PBEsol on HSE06 geometries gives Ag incorporated on the Si sublattice (AgSi) in zinc-blende silicon carbide (3C polytype, charge -2, spin 1/2, about C3v symmetry, nucleus: C with 3 Si at 1.80 to 1.81 Å and 1 Ag at 2.15 Å, 3.51 Å from the atom with the most spin, mean of 3 alike) (remark: a mean over unlike nuclei or directions) an isotropic ¹³C hyperfine coupling a of 3.12 MHz, an axial ¹³C hyperfine coupling b (A∥ = a + 2b) of 5.26 MHz and a net spin on the atom (in its Voronoi cell) of 0.062 electrons. PBEsol on HSE06 geometries predicts that the complex formed by a substitutional Mg atom and a substitutional Sn atom (MgC–SnC) in diamond (carbon) (charge +1, spin 1/2, about Cs symmetry, nucleus: C with 3 C at 1.49 to 1.61 Å, 1 Mg at 1.85 Å and 1 Sn at 2.31 Å, 3.09 Å from the atom with the most spin) has an isotropic ¹³C hyperfine coupling a of -3.42 MHz, an axial ¹³C hyperfine coupling b (A∥ = a + 2b) of 0.04 MHz and a net spin on the atom (in its Voronoi cell) of 0.002 electrons.